Calculated properties

formula & symmetry & case & theory & remark & result \\
\hline
NO(ads) on bare α-phase Al$_{2}$O$_{3}$(0001) & - & molecular adsorption, coverage 0.73 nm⁻² & r²SCAN+rVV10 & - & E$_{def}$(surface) 0.11 eV; molecular deformation energy on adsorption 0.00 eV; ΔE$_{int}$ of the deformed adsorbate and slab -0.77 eV; E$_{c}$^nl contribution to E$_{ads}$ -0.11 eV; zero-point energy change upon adsorption (ΔZPE) 0.05 eV; ω$_{max}$ of the adsorbate (harmonic) 1928 1/cm \\
monoclinic P21/c HfO$_{2}$ co-doped with Y (3.12%) and Ta (3.12%) on the cation sublattice & - & zero external stress, random alloy modelled by one Hf$_{30}$YTaO$_{64}$ SQS & HSE06 on r²SCAN+rVV10 geometries & not checked against measurements & theoretical band gap (counting any defect levels) 5.3 eV \\
5-atom tin nucleus on α-cristobalite SiO$_{2}$(101) bearing 4.9 single (non-geminal) silanols per nm² & - & most stable configuration found, no reaction with the surface & rev-vdW-DF2 & the same calculation in r2SCAN+rVV10 missed its lab check & energy released per atom when isolated adatoms aggregate into the cluster (positive if exothermic) 1.89 eV; E$_{detach}$ (one atom to an isolated adatom) 2.35 eV; fragmentation energy into adsorbed clusters of 3 and 2 atoms 3.58 eV \\
dissociative ionization of gaseous AlHBr$_{2}$ into AlHBr + Br⁺ + 2 e⁻ by electron impact & - & - & r²SCAN-D4//ωB97X-D3(BJ) & not checked against measurements & thermodynamic threshold (T = 0 K) 16.07 eV \\
4H-SiC & P63mc & Ga migration by the interstitial mechanism, path: the lowest for long-range travel within one plane, charge +3 & HSE06 hybrid DFT & a rival form or path lies close; not checked against measurements & ΔP$_{min}$, lowest principal value of the transition-state elastic dipole tensor less the orientational average of the ground-state one (P > 0 for expansion) -6.2 eV; intermediate principal value of the saddle-point elastic dipole tensor relative to the orientation-averaged ground state (positive = expansive) -0.2 eV; largest principal value of the saddle-point elastic dipole tensor relative to the orientationally averaged ground-state dipole tensor (positive for lattice expansion) 13.0 eV \\
AlHCl adsorbed on the W(110) surface & - & - & optB88-vdW//rev-vdW-DF2 & the same calculation in rev-vdW-DF2 missed its lab check & ΔE$_{form}$ with Al(s) and HCl(g) as reference states -3.11 eV \\
adsorbed [Ru(acac)3] on the (10$\bar{1}$5) surface of ruthenium & - & acac: acetylacetonate & RPBE//rev-vdW-DF2 & the same calculation in rev-vdW-DF2 missed its lab check & adsorption energy E$_{ads}$ (negative = bound) -1.45 eV; ΔE$_{form}$ (ref. Ru(s), CH$_{4}$(g), H$_{2}$O(g), H$_{2}$(g)) 18.52 eV \\
Ce-doped polar orthorhombic HfO$_{2}$ (Pca2₁) with Ce on 18.8% of cation sites & - & zero external stress, random alloy modelled by one Hf$_{26}$Ce$_{6}$O$_{64}$ SQS & r²SCAN+rVV10 & not checked against measurements & bulk modulus (Voigt–Reuss–Hill average) 219 GPa; Hill average of the shear modulus, μ$_{H}$ 102 GPa \\